Calculations on orthorhombic ordered SnS0.5Se0.5 (space group Pmm2) (uniaxial [010] strain of -1.5%, laterally clamped) with PBE (remark: without LO-TO splitting) yield a highest optical phonon frequency at Γ of 117 1/cm.